At the PBE level, CsCl-type TiZn shows a volume of 16 Å³/atom.
At the rev-vdW-DF2 level, InB5N6 (space group P-62m) (at 4 GPa) shows an effective mass of electrons of 0.31 m₀.